{"compound": "Cs2RbRhCl6", "space_group": "Fm-3m", "system": "+3% shear strain between [110] and [001]", "method": "r2SCAN", "remark": "without LO-TO splitting", "highest zone-center phonon frequency [cm-1]": 323}